Simulation summary

compound, symmetry, system, method, remark, ΔHf [eV atom⁻¹]
K2PbSeTe, "P21/m, monoclinic", -, PBEsol, -, -0.80
SiBiTe3, "R-3, rhombohedral", "2D form, 1-layer-thick film", r2SCAN+D3(BJ), -, -0.14
Au5Ga2Sn2, "P-1, triclinic", -, optPBE-vdW, -, -0.17
Mg2La2Sb2N, I4/mmm, -, r2SCAN+SOC, doubtful: it includes the strain energy of another functional's geometry, -1.17